optB86b-vdW gives CaPd$_{2}$Ag$_{4}$ (#139) a density of states within about 0.4 eV of the Fermi level of 0.343 states/eV per atom.
r2SCAN meta-GGA predicts that a Co-for-Pt substitution (next to 1 Mn and 11 Pt) in MnPt$_{8}$ (#139) (site fraction 1/24) has a density of states within about 0.4 eV of the Fermi level of 0.953 states/eV per atom, a spin polarisation near the Fermi level of 13.57 % and a largest spin moment on one atom of 4.102 μB.
r2SCAN+rVV10 gives a Ge-for-In substitution in CaYAgIn (#216) (site fraction 1/8) a density of states within about 0.4 eV of the Fermi level of 0.451 states/eV per atom.
r2SCAN meta-GGA predicts that a W-for-Hf substitution in Hf$_{6}$Zr$_{2}$N (#225) (site fraction 1/24) has a density of states within about 0.4 eV of the Fermi level of 1.006 states/eV per atom.
DFT (PBEsol) gives a N-for-C substitution (site 2 of 4) in Ta$_{2}$TiC$_{3}$ (#47) (x_N = 16.7%) a density of states within about 0.4 eV of the Fermi level of 0.329 states/eV per atom.
r2SCAN+rVV10+SOC predicts that S substituting for N (site 2 of 5) in Hf3ZrTiN5 (R3m) (1 in 20) has a density of states within about 0.4 eV of the Fermi level of 0.328 states/eV per atom.
r2SCAN meta-GGA gives Co$_{4}$Ni$_{2}$Pt$_{3}$Cu (#8) a density of states within about 0.4 eV of the Fermi level of 0.886 states/eV per atom, a spin polarisation near the Fermi level of -64.67 %, a largest spin moment on one atom of 2.123 μB and an energy of mixing from Co4Ni5Cu and Co4Pt5Cu in the Cm structure of -34.33 meV/atom.
r2SCAN meta-GGA predicts that B substituting for C in Hf4SiC2 (P21/m) (1 in 8) has a density of states within about 0.4 eV of the Fermi level of 0.385 states/eV per atom.
DFT (PBEsol) predicts that a neutral Rh-site vacancy in MgRh$_{4}$In$_{3}$ (#139) (supercell size: 32 atoms) has a density of states within about 0.4 eV of the Fermi level of 0.317 states/eV per atom.
DFT (PBEsol) gives a neutral In-site vacancy in HfZr$_{6}$In (#123) (supercell size: 32 atoms) a density of states within about 0.4 eV of the Fermi level of 1.230 states/eV per atom.
r2SCAN meta-GGA predicts that a neutral Al-site vacancy in Mn$_{2}$FeAl (#216) (supercell size: 32 atoms) has a density of states within about 0.4 eV of the Fermi level of 0.865 states/eV per atom and a spin polarisation near the Fermi level of -48.20 %.
DFT (PBEsol) gives L12 ZrRh$_{3}$ a density of states within about 0.4 eV of the Fermi level of 0.923 states/eV per atom.